DFT results

At the r²SCAN level, a (1 0 0)-oriented tetragonal Ca$_{2}$Ge$_{2}$Sn surface (No. 127) (outermost layer Ca, subsurface Ge) shows a surface energy γ of 0.75 J m⁻².

According to HSE06, a pair made of a Ba-for-Hf substitution and a N-for-O substitution in monoclinic HfO$_{2}$ has a pair binding energy (> 0 is attractive) for $\mathrm{Ba_{Hf}}$′′ + $\mathrm{N_{O}}^{•}$ ⇌ ($\mathrm{Ba_{Hf}}$–$\mathrm{N_{O}}$)′ of 2.09 eV and a pair binding energy (> 0 is attractive) for $\mathrm{Ba_{Hf}}$′′ + $\mathrm{N_{O}}$′ ⇌ ($\mathrm{Ba_{Hf}}$–$\mathrm{N_{O}}$)′′′ of -0.87 eV.

According to r²SCAN, a random solid solution of Y$_{0.9}$Sc$_{0.1}$VO$_{4}$ (No. 88) has an E$_{f}$ of -3.25 eV atom⁻¹.

According to HSE06, O vacancy in La4SiO8 (Pnma) (site 8d at 0.0 0.51 0.26) has a trap level E$_{t}$ − E$_{v}$ (+1/+2) of 3.92 eV, a trap depth E$_{c}$ − E$_{t}$ (+1/+2) of 1.78 eV, a trap level E$_{t}$ − E$_{v}$ (0/+1) of 4.71 eV, a trap depth E$_{c}$ − E$_{t}$ (0/+1) of 0.99 eV, a trap level E$_{t}$ − E$_{v}$ (-1/0) of 5.05 eV and a trap depth E$_{c}$ − E$_{t}$ (-1/0) of 0.65 eV.